- trigonal GeSi5C6 in #156, at 2 GPa: PBE ΔV/V0 -0.950 %
- rhombohedral ordered Zr0.75Hf0.25O2 in #166, at 10 GPa: PBEsol ΔV/V0 -3.519 %